formula	system	functional	remark	electric quadrupole coupling constant C_Q of the O-17 nucleus [MHz]	EFG asymmetry parameter η
amorphous InGaZnO4 of low density (5.53 g/cm³)	O atom (bonded to 3 In and 1 Zn; to 3 In without the defect; 3.51 Å from the defect) at interstitial H (charge +1; as a hydroxyl; nearest metals Zn at 2.6 Å, In at 2.7 Å, In at 2.8 Å, Ga at 3.2 Å and Ga at 3.2 Å)	DFT-r2SCAN	such values missed their lab check; a learned potential made the glass; includes a lasting rearrangement of the glass	2.01	0.49